HSE06 on r²SCAN geometries predicts that an O atom (bonded to 4 Ga; 2.63 Å from the defect) at interstitial H (charge -1; as H on metal; nearest metals Ga at 1.6 Å, Ga at 2.4 Å, Ga at 2.6 Å, Ga at 2.9 Å and Ga at 2.9 Å) in amorphous Ga2O3 (remark: such values missed their lab check; a learned potential made the glass; the structure isn't a minimum in HSE06; usually not the lowest form at this charge; the sign means little, as η is near 1) has a quadrupole coupling C_Q of ¹⁷O of -3.01 MHz.

RPBE//rev-vdW-DF2 predicts that surface-bound SiHF2 on silicon-terminated Mo3Si(110) (remark: the same calculation in rev-vdW-DF2 missed its lab check) has a formation energy (against HF(g), SiH4(g) and H2(g)) of -2.76 eV.

r²SCAN+rVV10 gives the reaction SiH2CH3* + H* → SiH2* + CH4(g) (elimination from an adsorbed fragment; the group's CH3 leaves with the other site's H) at the two atoms of one dimer (Ge-SiH2CH3 and Ge-H) on otherwise H-terminated Si(001)-(2×1) (2.36 nm² cell) (remark: not checked against measurements) an activation barrier of 2.55 eV.

CCSD(T)//ωB97X-D3(BJ) gives gaseous ZnH(SH) (name: hydrido(sulfanyl)zinc) (remark: not checked against measurements) a vertical ionization energy of 9.75 eV, an adiabatic ionization energy of 9.61 eV, an adiabatic electron affinity of 0.10 eV and an anion vertical detachment energy of 1.02 eV.

r²SCAN gives the recoil ejection of GeH from the surface of H/Ge(110) with one H atop every surface Ge atom (kick along the outward normal to the group GeH as a whole, which has 3 Ge-Ge bonds to the surface and whose Ge lies 1.26 Å below the highest atom, 1.36 nm² cell at 0 K) (remark: Bader's method divides the host's own bonds unreliably) a Bader charge of the kicked Ge (before the kick) of 0.28 e and a mean Bader charge of the Ge bonded to it (before the kick) of 0.19 e.

DD-PBE0 on r²SCAN geometries gives Cu_i in a-SiOCN:H (11% H) (mean over cells' lowest sites) (remark: not checked against measurements; the glass is a bond-switching model) a transition level above valence band (+2/+1) of 1.21 eV and a transition level above valence band (+1/-1) of 4.14 eV.

r²SCAN+rVV10 gives O3 on F-terminated monoclinic HfO2(-111), 18.3 F per nm² (coverage 0.76 per nm², intact) (remark: the surface is metastable, as it has a lower form) a net Bader charge on the adsorbate of 0.02 e and a vacuum level shift on adsorption of -0.37 eV.

LAK on r²SCAN geometries gives an In atom (bonded to 4 O; 3.45 Å from the defect) at an O vacancy holding one H (charge -1; as H on metal; the missing O was bonded to 1 In, 1 Ga and 1 Zn; nearest metals Ga at 1.9 Å, Zn at 1.9 Å, In at 2.2 Å, In at 3.5 Å and Ga at 3.5 Å) in amorphous mixed oxide of indium, gallium and zinc in the atomic proportions 2:1:2 (remark: such values missed their lab check, which had only other elements; a learned potential made the glass; it may ionize in a larger cell; metals trap two of the electrons, and in HSE06 such forms are almost never as stable as charge +1) a quadrupole coupling C_Q of ¹¹⁵In of 320 MHz.

HSE06 on r²SCAN+rVV10 geometries predicts that cation-deficient wurtzite GaN with 2.08% of cation sites vacant to compensate Si on 6.25% of cation sites (stress-free, one quasi-random Ga44Si3N48 cell) (remark: this method missed its lab check) has a computed band gap (counting any defect levels) of 2.26 eV.

rev-vdW-DF2 gives *CH3N(CH3)CH2CH2NCH3 → *CH3N(CH3)CH2CH2NCH2 + *H on CoSi2(111) (Si-terminated) (remark: this method missed its lab check) an activation barrier from the adsorbed reactant of 1.29 eV.

RPBE gives a near-interface Ga dangling bond backed by three N, SiO2 on the polar faces of GaN (0.7 Å into the GaN from interface 1, the Ga face, (0001), of GaN against SiO2, total charge 0, reaction: among the atoms of Ga• + HF, a step that breaks Ga-O, Ga-F, Ga-O and O-H and forms Ga-F and H-H) (remark: one path at one site in one model; a more direct path may be much lower; may include a change elsewhere in the stack; more than one step, with one saddle converged; not checked against measurements) an energy of the transition state relative to the neutral dangling bond alone and HF in the gas of 0.63 eV.

r²SCAN gives a H interstitial neighboring a substitutional Zn dopant in diamond cubic elemental silicon (charge -1) (remark: such values missed their lab check; one k-point can split like atoms by about 0.3 eV; the frozen core may make Si's shifts 10 to 20% too large) an initial-state Si 2p binding-energy shift from the perfect crystal (mean over 3 atoms 4.1 Å from the defect's centre) of -0.39 eV, an initial-state Si 2p binding-energy shift from the perfect crystal (mean over 2 atoms 4.2 Å from the defect's centre) of -0.19 eV and an initial-state Si 2p binding-energy shift from the perfect crystal (mean over 2 atoms 4.3 Å from the defect's centre) of -0.37 eV.